First-principles data

crystal  system  theory  remark  isotropic ⁶⁹Ga hyperfine coupling [MHz]  principal ⁶⁹Ga hyperfine value (smallest in size) [MHz]  principal ⁶⁹Ga hyperfine value (middle in size) [MHz]  principal ⁶⁹Ga hyperfine value (largest in size) [MHz]
Ga$_2$O$_3$ in the amorphous phase  Ga atom (neighbours O at 1.84, 1.85, 1.89 and 1.91 Å; nearest metal Ga at 3.01 Å; 4.41 Å from the defect) at an O vacancy with one H 2.5 Å away (charge 0; as H on metal; the missing O was bonded to 3 Ga; the metals nearest to the vacant site are Ga at 1.8 Å, Ga at 1.8 Å, Ga at 2.5 Å, Ga at 3.1 Å and Ga at 3.4 Å)  HSE06 on r2SCAN geometries  not checked against measurements; a learned potential made the glass; this method's Ga and In couplings were 30 to 70% too small in two measured radicals; the isotropic part lacks core polarization; this form is never the stable one in HSE06  87.0  83.0  84.0  95.0
amorphous Ga-Zn oxide (Ga:Zn = 5:1)  Ga atom (neighbours O at 1.88, 1.92, 2.00, 2.01 and 2.03 Å; nearest metal Ga at 2.85 Å; 4.36 Å from the defect) at an O vacancy with two H 2.3 and 2.4 Å away (charge +1; as H2; the missing O was bonded to 3 Ga; the metals nearest to the vacant site are Ga at 1.7 Å, Ga at 2.6 Å, Ga at 2.8 Å, Ga at 2.9 Å and Ga at 3.4 Å)  HSE06 on r2SCAN geometries  not checked against measurements; a learned potential made the glass; this method's Ga and In couplings were 30 to 70% too small in two measured radicals; the isotropic part lacks core polarization; this form is never the stable one in HSE06  67.5  65.1  65.2  72.3
amorphous In-Ga oxide (In:Ga = 1:5)  Ga atom (neighbours O at 1.87, 1.89 and 1.94 Å; nearest metal Ga at 3.00 Å; 1.69 Å from the defect) with the most spin in its sphere at an O vacancy with one H 2.1 Å away (charge 0; as H on metal; the missing O was bonded to 3 Ga; the metals nearest to the vacant site are Ga at 1.7 Å, Ga at 2.2 Å, Ga at 2.4 Å, Ga at 3.2 Å and Ga at 3.4 Å)  HSE06 on r2SCAN geometries  not checked against measurements; a learned potential made the glass; this method's Ga and In couplings were 30 to 70% too small in two measured radicals; the isotropic part lacks core polarization; this form is never the stable one in HSE06  3970  3887  3888  4135